3C-silicon carbide (space group F-43m, #216), Mn at the Si position, RTA at 300 K, 1×10^20 uncharged defects per cm³, each with 3 unpaired electrons | r2SCAN + T-matrix and Boltzmann transport (remark: this method missed its lab check; leaves out scattering by the defect's spin or reorientation; rough, as its electronic state depends on the k-points; rough, as an atom is too loosely held to be harmonic; sensitive to a small gap between the defect's levels) | cut-off frequency below which phonon modes account for 50% of the lattice heat conduction: 9.7 THz | Λ<sub>ph</sub> at 50% cumulative κ<sub>ph</sub>: 34 nm
wurtzite indium nitride, Mo at the In position, defect charge +3, conc. 1E20 cm-3, temp. 300 K, relaxation-time approx., w/o free-carrier scattering | HSE06 (partly with r2SCAN force constants) + T-matrix and Boltzmann transport (remark: the same calculation in r2SCAN missed its lab check on dopants that give free carriers; the defect's scattering is probably a little low; the change in the bonds probably reaches beyond the atoms calculated; from a small supercell, whose images affect the defect strongly) | cut-off frequency below which phonon modes account for 50% of the lattice heat conduction: 1.4 THz | Λ<sub>ph</sub> at 50% cumulative κ<sub>ph</sub>: 560 nm
α-gallium oxide (space group R-3c, #167), interstitial Al, defect charge +3, conc. 1E20 cm-3, temp. 300 K, relaxation-time approx., w/o free-carrier scattering | PBEsol (partly with r2SCAN force constants) + T-matrix and Boltzmann transport (remark: the same calculation in r2SCAN missed its lab check on dopants that give free carriers; the defect's scattering is probably a little low) | cut-off frequency below which phonon modes account for 50% of the lattice heat conduction: 2.1 THz | Λ<sub>ph</sub> at 50% cumulative κ<sub>ph</sub>: 61 nm
bixbyite indium oxide, Pb at the In position, C2 site of the In sublattice, net charge +1, 1x10^20 defects per cm^3, RTA solution at 300 K, ignoring scattering by free electrons and holes | HSE06 (partly with r2SCAN force constants) + T-matrix and Boltzmann transport (remark: the same calculation in r2SCAN missed its lab check on dopants that give free carriers; the defect's scattering is probably a little low) | cut-off frequency below which phonon modes account for 50% of the lattice heat conduction: 1.5 THz | Λ<sub>ph</sub> at 50% cumulative κ<sub>ph</sub>: 120 nm
zinc-blende boron phosphide (space group F-43m, #216), F at the P position, q = -1, spin 1/2, with off-center relaxation of F, defects at 1×10²⁶ m⁻³, 300 K, single-mode relaxation-time approximation, phonon-electron scattering omitted | r2SCAN + T-matrix and Boltzmann transport (remark: this method missed its lab check on dopants that give free carriers; leaves out scattering by the defect's spin or reorientation) | cut-off frequency below which phonon modes account for 50% of the lattice heat conduction: 3.1 THz | Λ<sub>ph</sub> at 50% cumulative κ<sub>ph</sub>: 730 nm
wurtzite AlN (space group P63mc), Ti on Al's site, charge -1, 2 unpaired electrons, no free-carrier scattering, 1e20 defects/cm³, 300 K, relaxation-time approximation | PBEsol (partly with r2SCAN force constants) + T-matrix and Boltzmann transport (remark: the same calculation in r2SCAN missed its lab check on dopants that give free carriers; the defect's scattering is probably a little low; leaves out scattering by the defect's spin or reorientation) | cut-off frequency below which phonon modes account for 50% of the lattice heat conduction: 3.2 THz | Λ<sub>ph</sub> at 50% cumulative κ<sub>ph</sub>: 380 nm
cubic BAs (space group F-43m), Ni on B's site, charge +1, no free-carrier scattering, 1e20 defects/cm³, 300 K, relaxation-time approximation | PBEsol (partly with r2SCAN force constants) + T-matrix and Boltzmann transport (remark: the same calculation in r2SCAN missed its lab check on dopants that give free carriers; rough, as its electronic state depends on the k-points; the force constants are rough; sensitive to a small gap between the defect's levels) | cut-off frequency below which phonon modes account for 50% of the lattice heat conduction: 4.1 THz | Λ<sub>ph</sub> at 50% cumulative κ<sub>ph</sub>: 110 nm
B1 magnesium oxide, interstitial C, defect charge +4, conc. 1E20 cm-3, temp. 300 K, relaxation-time approx., w/o free-carrier scattering | PBEsol (partly with r2SCAN force constants) + T-matrix and Boltzmann transport (remark: the same calculation in r2SCAN missed its lab check on dopants that give free carriers; the defect's scattering is probably a little low) | cut-off frequency below which phonon modes account for 50% of the lattice heat conduction: 5.0 THz | Λ<sub>ph</sub> at 50% cumulative κ<sub>ph</sub>: 28 nm
cubic aluminum antimonide, interstitial Mg, defect charge +2, conc. 1E20 cm-3, temp. 300 K, relaxation-time approx., w/o free-carrier scattering | r2SCAN + T-matrix and Boltzmann transport (remark: this method missed its lab check on dopants that give free carriers; the defect's scattering is probably a little low) | cut-off frequency below which phonon modes account for 50% of the lattice heat conduction: 1.3 THz | Λ<sub>ph</sub> at 50% cumulative κ<sub>ph</sub>: 400 nm
corundum (alumina), Bi at the Al position, defect charge +2, conc. 1E20 cm-3, temp. 300 K, relaxation-time approx., w/o free-carrier scattering | HSE06 (partly with r2SCAN force constants) + T-matrix and Boltzmann transport (remark: the same calculation in r2SCAN missed its lab check on dopants that give free carriers; the defect's scattering is probably a little low; may not be converged in the phonon mesh) | cut-off frequency below which phonon modes account for 50% of the lattice heat conduction: 5.4 THz | Λ<sub>ph</sub> at 50% cumulative κ<sub>ph</sub>: 25 nm
diamond cubic silicon, substitutional Se, BTE-RTA at 300 K, neutral defect density of 1e20 cm^-3 | r2SCAN + T-matrix and Boltzmann transport (remark: this method missed its lab check; rough, as its electronic state depends on the k-points; sensitive to a small gap between the defect's levels) | cut-off frequency below which phonon modes account for 50% of the lattice heat conduction: 1.4 THz | Λ<sub>ph</sub> at 50% cumulative κ<sub>ph</sub>: 1600 nm
wurtzite ZnO (space group P63mc), Rh on Zn's site, neutral, 3 unpaired electrons, 1e20 defects/cm³, 300 K, relaxation-time approximation | PBEsol (partly with r2SCAN force constants) + T-matrix and Boltzmann transport (remark: the same calculation in r2SCAN missed its lab check; leaves out scattering by the defect's spin or reorientation) | cut-off frequency below which phonon modes account for 50% of the lattice heat conduction: 2.5 THz | Λ<sub>ph</sub> at 50% cumulative κ<sub>ph</sub>: 47 nm